Simulation summary

compound, space group, case, functional, result, experiment
intermetallic Zn3Sn, "Pmmn, #59", "gallium substituting for zinc (Ga_Zn) (next to 3 Sn and 7 Zn), 4.17% Ga", GGA-PBE, lattice constant a 4.234 Å; lattice constant b 5.449 Å; lattice constant c 6.606 Å; mean distance from the doped site to its 10 nearest neighbours 2.891 Å; change in volume per atom 0.579 %, -
Ga4PBi2Sb, "I-42m, #121", -, GGA-PBEsol, lattice constant a 6.031 Å; lattice constant c 12.12 Å; density 6.403 g/cm³; mean distance to the nearest neighbour 2.510 Å; mean distance from Ga to its 4 nearest neighbours 2.621 Å, -
Ti6CN5, "P-1, #2", -, r²SCAN, lattice constant a 3.001 Å; lattice constant b 5.207 Å; lattice constant c 7.947 Å, -
In3Ga3As5Sb, Cm, "P substituting for As (site 2 of 5), 1 in 15", GGA-PBE, lattice constant a 14.10 Å; lattice constant b 4.248 Å; lattice constant c 12.14 Å; mean distance from the doped site to its 4 nearest neighbours 2.508 Å; change in volume per atom -0.688 %, -
intermetallic RuCo5, "P2/m, #10", -, GGA-PBE, lattice constant a 4.408 Å; lattice constant b 2.531 Å; lattice constant c 6.208 Å; density 9.488 g/cm³; mean distance to the nearest neighbour 2.493 Å; β of the conventional cell 90.19 °, -
barium lanthanum copper oxide Ba2LaCu3O7, "Pmmm, #47", "sulfur substituting for oxygen (S_O) (site 4 of 4), 1 in 14", GGA-PBE, lattice constant a 3.969 Å; lattice constant b 4.023 Å; lattice constant c 12.13 Å; mean distance from the doped site to its 2 nearest neighbours 2.163 Å; change in volume per atom 4.758 %, -
hcp Ni, -, -, GGA-PBE, lattice constant a 2.482 Å; lattice constant c 4.087 Å; density 8.939 g/cm³; mean distance to the nearest neighbour 2.482 Å; shortest distance between two atoms 2.482 Å, "a = 2.495, c = 4.048 Å (hcp, 298 K); Ni (Fm-3m): density = 8.91 g/cm³ (300 K, bulk)"
In6Se5S, "Cm, #8", -, PBE+D3(BJ), lattice constant a 20.84 Å; lattice constant b 4.014 Å; lattice constant c 8.582 Å; density 5.359 g/cm³; mean distance to the nearest neighbour 2.629 Å; β of the conventional cell 105.6 °, -
MgIn2S4, I41/amd, -, GGA-PBEsol, lattice constant a 7.603 Å; lattice constant c 10.74 Å, -
intermetallic Mg7Ti, "P-6m2, #187", -, GGA-PBE, lattice constant a 6.354 Å; lattice constant c 5.022 Å, -
tantalum tungsten titanium silicide Ta2WTiSi4, "Pmm2, #25", -, GGA-PBE, lattice constant a 3.034 Å; lattice constant b 8.006 Å; lattice constant c 5.108 Å, -
WSeTe, "P-6m2, #187", "bismuth substituting for selenium (Bi_Se), 1 in 8", PBE+D3(BJ), lattice constant a 3.399 Å; lattice constant c 13.28 Å; mean distance from the doped site to its 3 nearest neighbours 2.841 Å; change in volume per atom 1.365 %, -
CoNi2Si6, Immm, -, GGA-PBEsol, lattice constant a 3.779 Å; lattice constant b 5.350 Å; lattice constant c 11.31 Å, -
antifluorite Na2Se, -, -, r²SCAN, lattice constant a 6.762 Å; density 2.684 g/cm³; mean distance to the nearest neighbour 2.928 Å; mean distance from Na to its 4 nearest neighbours 2.928 Å, "a = 6.799 Å (C1), density = 2.5 g/cm³"
cobalt nickel silicide CoNiSi4, "Pmmn, #59", -, GGA-PBE, lattice constant a 3.795 Å; lattice constant b 5.388 Å; lattice constant c 7.624 Å, -
rock salt PbSe, -, "iodine substituting for selenium (I_Se), 6.25% I", rev-vdW-DF2, lattice constant a 6.207 Å; mean distance from the doped site to its 6 nearest neighbours 3.279 Å; change in volume per atom 1.839 %, -